{"compound": "O on the N site at the 180° domain boundary on the (21-30) plane in wurtzite AlN", "system": "IDB* domain wall, kink-to-kink distance 2½ cells, step carried by the kinks already present, charge state q = +1, planar defect density of 1 per 82 Å² of wall", "method": "r²SCAN+rVV10", "shortest bond length of O at its most favorable position at the domain wall [Å]": 1.91, "Bader partial charge of the oxygen atom at its most favorable site at the domain wall [e]": -1.79, "shortest O bond length in the preferred domain [Å]": 1.95, "Bader partial charge of the oxygen atom in its preferred domain [e]": -1.80}